Calculations on Fe2Pt3Ni3 (space group Pmmm) with PET-OMat-S (machine-learned potential) yield a Voigt–Reuss–Hill shear modulus of 91.84 GPa and a Young's modulus (Voigt–Reuss–Hill average) of 222.2 GPa. Calculations on tetragonal Al3 As2 P1 (space group I-4m2) with GFN1-xTB (tight binding) yield a Voigt–Reuss–Hill shear modulus of 31.24 GPa, a Young's modulus (Voigt–Reuss–Hill average) of 81.30 GPa, an elastic stiffness coefficient c11 of 118.0 GPa, an elastic stiffness coefficient c12 of 32.10 GPa, an elastic stiffness coefficient c13 of 54.63 GPa and an elastic stiffness coefficient c33 of 95.24 GPa. Calculations on BaCaZr2O6 (space group Pm) with MACE-MPA-0 (machine-learned potential) (remark: doubtful) yield a Voigt–Reuss–Hill shear modulus of 51.00 GPa, a Young's modulus (Voigt–Reuss–Hill average) of 135.1 GPa, a Poisson's ratio (Hill) of 0.324, a speed of sound (longitudinal, polycrystalline) of 6.269 km s⁻¹, a transverse sound velocity vt of the polycrystalline aggregate of 3.197 km s⁻¹ and a θD^el of 430.8 K. With LAK, we obtain for hawleyite (cadmium sulfide) a Voigt–Reuss–Hill shear modulus of 14.18 GPa, a Young's modulus (Voigt–Reuss–Hill average) of 39.34 GPa, an elastic stiffness coefficient c11 of 68.56 GPa, an elastic stiffness coefficient c12 of 52.87 GPa and an elastic stiffness coefficient c44 of 21.07 GPa. Measurements on CdS (P63mc) find a Young's modulus of 42 GPa. Measurements on CdS (hexagonal, P63mc) find a shear modulus of 15 GPa (polycrystal, 293 K). With PET-MAD-S 1.6 (machine-learned potential), we obtain for tetragonal Cd3 S2 Se1 (space group I-4m2) a Voigt–Reuss–Hill shear modulus of 14.64 GPa, a Young's modulus (Voigt–Reuss–Hill average) of 40.43 GPa, an elastic stiffness coefficient c11 of 81.79 GPa, an elastic stiffness coefficient c12 of 36.48 GPa, an elastic stiffness coefficient c13 of 51.30 GPa and an elastic stiffness coefficient c33 of 66.21 GPa. Calculations on monoclinic In1 N8 Sc3 Y4 (space group P2/m) with PET-MAD-S 1.6 (machine-learned potential) yield a Voigt–Reuss–Hill shear modulus of 118.7 GPa, a Young's modulus (Voigt–Reuss–Hill average) of 287.3 GPa, a Poisson's ratio (Hill) of 0.210, a speed of sound (longitudinal, polycrystalline) of 7.561 km s⁻¹, a transverse sound velocity vt of the polycrystalline aggregate of 4.579 km s⁻¹ and a θD^el of 638.3 K. With PET-OMAD-S (machine-learned potential), we obtain for B1 indium nitride a Voigt–Reuss–Hill shear modulus of 99.70 GPa, a Young's modulus (Voigt–Reuss–Hill average) of 250.7 GPa, an E − EWZ of 162.4 meV/atom, a Poisson's ratio (Hill) of 0.257, a speed of sound (longitudinal, polycrystalline) of 5.988 km s⁻¹ and a transverse sound velocity vt of the polycrystalline aggregate of 3.424 km s⁻¹. Calculations on monoclinic In1 N8 Sc7 (space group C2/m) with PET-OMAD-S (machine-learned potential) yield a Voigt–Reuss–Hill shear modulus of 144.8 GPa and a Young's modulus (Voigt–Reuss–Hill average) of 348.9 GPa. With GGA-PBE, we obtain for trigonal Mg3 O2 Se1 (space group P-3m1) (at the lattice parameters of Mg3O2S) (remark: doubtful: differences from other cells or methods may come from unequal k-meshes, smearings or other settings) a Voigt–Reuss–Hill shear modulus of 68.78 GPa, a Young's modulus (Voigt–Reuss–Hill average) of 176.4 GPa, an elastic stiffness coefficient c11 of 217.4 GPa, an elastic stiffness coefficient c12 of 104.2 GPa, an elastic stiffness coefficient c13 of 84.48 GPa and an elastic stiffness coefficient c33 of 234.1 GPa. Calculations on cubic Cd1 La2 S4 (space group Fd-3m) with GGA-PBE yield a Voigt–Reuss–Hill shear modulus of 18.38 GPa, a Young's modulus (Voigt–Reuss–Hill average) of 49.43 GPa, an elastic stiffness coefficient c11 of 73.91 GPa, an elastic stiffness coefficient c12 of 42.72 GPa and an elastic stiffness coefficient c44 of 20.51 GPa. With GGA-PBEsol, we obtain for tetragonal Hf2 Pd1 (space group I4/mmm) a Voigt–Reuss–Hill shear modulus of 61.76 GPa, a Young's modulus (Voigt–Reuss–Hill average) of 162.9 GPa, an elastic stiffness coefficient c11 of 239.1 GPa, an elastic stiffness coefficient c12 of 101.2 GPa, an elastic stiffness coefficient c13 of 125.5 GPa and an elastic stiffness coefficient c33 of 175.9 GPa. With PET-OMAD-S (machine-learned potential), we obtain for Sn3Pb3Si2 (space group P3m1) a Voigt–Reuss–Hill shear modulus of 15.44 GPa, a Young's modulus (Voigt–Reuss–Hill average) of 41.05 GPa, an elastic stiffness coefficient c11 of 60.89 GPa, an elastic stiffness coefficient c12 of 29.69 GPa, an elastic stiffness coefficient c13 of 26.54 GPa and an elastic stiffness coefficient c33 of 74.04 GPa. With SevenNet-l3i5 (machine-learned potential), we obtain for tetragonal Cr1 Hf4 N5 (space group I4/m) a Voigt–Reuss–Hill shear modulus of 76.16 GPa, a Young's modulus (Voigt–Reuss–Hill average) of 207.3 GPa, an elastic stiffness coefficient c11 of 339.8 GPa, an elastic stiffness coefficient c12 of 221.7 GPa, an elastic stiffness coefficient c13 of 165.5 GPa and an elastic stiffness coefficient c33 of 451.4 GPa. With PET-OMat-S (machine-learned potential), we obtain for trigonal C3 Nb1 Ta1 Ti1 (space group P-3m1) (ordered P-3m1 structure with 33% unlike-atom pairs) a Voigt–Reuss–Hill shear modulus of 174.2 GPa, a Young's modulus (Voigt–Reuss–Hill average) of 433.1 GPa, a Γ-point frequency of the computational cell's topmost phonon branch of 674.4 cm-1 and an energy difference ΔE with respect to the P3m1 ordered configuration of 0.827 meV/atom. With r²SCAN, we obtain for trigonal Al2 Ga1 N3 (space group P3m1) a Voigt–Reuss–Hill shear modulus of 125.7 GPa, a Young's modulus (Voigt–Reuss–Hill average) of 313.4 GPa, an elastic stiffness coefficient c11 of 392.7 GPa, an elastic stiffness coefficient c12 of 136.7 GPa and an elastic stiffness coefficient c13 of 100.8 GPa. Calculations on Ni2Cu3Ag3 (space group P-6m2) with PET-OMat-S (machine-learned potential) yield a Voigt–Reuss–Hill shear modulus of 23.60 GPa, a Young's modulus (Voigt–Reuss–Hill average) of 66.21 GPa, an elastic stiffness coefficient c11 of 156.7 GPa, an elastic stiffness coefficient c12 of 131.6 GPa, an elastic stiffness coefficient c13 of 59.57 GPa and an elastic stiffness coefficient c33 of 207.1 GPa. Calculations on rhombohedral Cu1 Ir1 Y4 Zn2 (space group R-3m) with PET-MAD-S 1.6 (machine-learned potential) yield a Voigt–Reuss–Hill shear modulus of 35.31 GPa, a Young's modulus (Voigt–Reuss–Hill average) of 91.40 GPa, an elastic stiffness coefficient c11 of 122.4 GPa, an elastic stiffness coefficient c12 of 51.39 GPa, an elastic stiffness coefficient c13 of 47.48 GPa and an elastic stiffness coefficient c33 of 128.8 GPa. With PET-OMAD-S (machine-learned potential), we obtain for cubic germanium (space group Pm-3m) (under an applied pressure of 10 GPa) a Voigt–Reuss–Hill shear modulus of 34.89 GPa, a Young's modulus (Voigt–Reuss–Hill average) of 95.80 GPa, an elastic stiffness coefficient c11 of 260.2 GPa, an elastic stiffness coefficient c12 of 58.43 GPa and an elastic stiffness coefficient c44 of 13.83 GPa. In experiments on Ge (Fd-3m) at ambient pressure, the Young's modulus is 138 GPa. In experiments on Ge (diamond cubic, Fd-3m) at ambient pressure, the shear modulus is 52 GPa (300 K, square root of c44(c11-c12)/2 from single-crystal constants). Calculations on SnSi2 (space group Imma) (on the lattice of GeSi2) with GFN1-xTB (tight binding) yield a Voigt–Reuss–Hill shear modulus of 21.03 GPa and a Young's modulus (Voigt–Reuss–Hill average) of 59.55 GPa. Calculations on cubic Cs2 F6 Fe1 Na1 (space group Fm-3m) with LDA yield a Voigt–Reuss–Hill shear modulus of 26.76 GPa, a Young's modulus (Voigt–Reuss–Hill average) of 68.90 GPa, an elastic stiffness coefficient c11 of 85.43 GPa, an elastic stiffness coefficient c12 of 38.33 GPa, an elastic stiffness coefficient c44 of 29.14 GPa and a maximum atom-resolved spin moment of 4.093 Bohr magnetons. Calculations on orthorhombic As3 In4 Sb1 (space group Pmm2) with PET-OMat-S (machine-learned potential) yield a Voigt–Reuss–Hill shear modulus of 22.87 GPa, a Young's modulus (Voigt–Reuss–Hill average) of 58.60 GPa, a Poisson's ratio (Hill) of 0.281, a HV (empirical estimate) of 3.453 GPa, a speed of sound (longitudinal, polycrystalline) of 3.750 km s⁻¹ and a transverse sound velocity vt of the polycrystalline aggregate of 2.069 km s⁻¹. Calculations on orthorhombic Hf1 O4 Sn1 (space group Cmmm) with GGA-PBEsol yield a Voigt–Reuss–Hill shear modulus of 89.58 GPa and a Young's modulus (Voigt–Reuss–Hill average) of 234.0 GPa. Calculations on trigonal Al1 As5 Bi1 Ga5 (space group P3m1) with GFN1-xTB (tight binding) yield a Voigt–Reuss–Hill shear modulus of 24.26 GPa, a Young's modulus (Voigt–Reuss–Hill average) of 62.90 GPa, an elastic stiffness coefficient c11 of 86.89 GPa, an elastic stiffness coefficient c12 of 37.03 GPa, an elastic stiffness coefficient c13 of 27.12 GPa and an elastic stiffness coefficient c33 of 107.4 GPa. With PET-OMat-S+D3(BJ) (machine-learned potential), we obtain for 1T-hafnium diselenide a Voigt–Reuss–Hill shear modulus of 28.67 GPa, a Young's modulus (Voigt–Reuss–Hill average) of 69.32 GPa, an elastic stiffness coefficient c11 of 123.2 GPa, an elastic stiffness coefficient c12 of 27.44 GPa, an elastic stiffness coefficient c13 of 11.38 GPa and an elastic stiffness coefficient c33 of 49.63 GPa.